Simulation summary

| Compound | Symmetry | Theory | Remark | Magnetic moment [μB/atom] |
|---|---|---|---|---|
| La3KSe4 | R-3m | r2SCAN+rVV10 | - | 0.0 |
| MoNbLiO6 | Pbcn | r2SCANh | - | 0.0 |
| VN (vanadium mononitride) | P6_3/mmc | r2SCAN | - | 0.0 |
| AlGa5Ba4O12Te | I-4 | r2SCAN | - | 0.0 |
| GaHg2AgS4 | I-42m | r2SCAN+rVV10 | - | 0.0 |
| YSF (yttrium sulfide fluoride) | P6_3/mmc | r2SCAN | - | 0.0 |
| CrAl18Y9Ca3SiO48 | P1 | r2SCAN+U | the magnetic order is undecided | 0.0 |
| MoO3 (molybdic oxide) | P4mm | r2SCAN+rVV10 | - | 0.0 |